Simulation summary

* Ge5Si (Imm2), (010) surface, 6.1 Å film, hydrogen-capped: optB88-vdW electron affinity 3.63 eV
* zinc-blende CdTe, (110) facet, thickness t = 7.0 Å: PW91 electron affinity 3.73 eV; vs experimental value: CdTe (F-43m): electron affinity 4.28 eV (p-type)
* 1T-HfSe2 (#164), ultrathin sheet, N = 4 layers: LDA electron affinity 5.37 eV
* GaIn5Se4Te2, ultrathin sheet: PBE electron affinity 4.21 eV